DFT results

* Al$_4$PAs$_3$ (space group P$\bar{4}$m2, no. 115), +1% biaxial strain in the (001) plane: PBE0 calculated E$_g$ 2.8 eV
* SiGe (space group P4$_3$22, no. 95), -1.2% uniaxial strain along [001]: TASK calculated E$_g$ 0.7 eV [lab value: Si0.5Ge0.5 (alloy, amorphous): optical gap 1.45 eV (film, hydrogenated a-Si,Ge:H, about 50 at.% Ge, glow discharge, Tauc plot)]
* Ta$_2$VFeCo$_2$ (space group C2/m, no. 12): HSEsol calculated E$_g$ 0.0 eV
* Ba$_2$SrSc (space group F$\bar{4}$3m, no. 216): AM05+SOC calculated E$_g$ 0.0 eV